GeSe in non-crystalline form, reaction Ge-Se + HF → Ge-F + H-Se of one molecule with one Ge-Se bond, one Ge–Se–Ge linkage of 113° picked for low TS energy, reacting bond 2.37 Å, with 2 Se and 2 Ge on the attacked Ge and 2 Ge on the leaving Se / PBE0-D3(BJ) on r2SCAN+rVV10 geometries (remark: not checked against measurements; a learned potential made the glass) / energy of the molecule beside the bond before it reacts (relative to the free gas and the empty glass): -0.28 eV